| formula | space group | theory | remark | ΔH_mix relative to Bi4As2Se3S (Cm) and Bi4P2Se3S (Cm) [meV/atom] |
|---|---|---|---|---|
| AsBi4PSSe3 | Cm, No. 8 | HSE06 | doubtful: it includes the strain energy of another functional's geometry | 4.373 |